Calculated properties

According to HSE06, Bi2CrV2WO14 (P-1, no. 2) has a calculated electronic band gap of 2.23 eV.